Computed values

Crystal & Space group & Case & Theory & Result \\
\hline
rhombohedral BeCdS4Zn2 & R3m & +1.5% (0001) biaxial strain & r2SCAN & strain normal to the (0001) plane -0.884 % \\
tetragonal NiPZn & I4/mmm & - & r2SCAN & density of states within about 0.2 eV of the Fermi level 0.211 states/eV per atom; Drude plasma energy (mean over directions) 4.376 eV; Drude plasma energy (in the basal plane) 5.039 eV; Drude plasma energy (along c) 2.583 eV; resistivity times mean free path, ρλ (mean over directions) 17.70 10⁻¹⁶ Ω m²; resistivity times mean free path, ρλ (in the basal plane) 13.71 10⁻¹⁶ Ω m² \\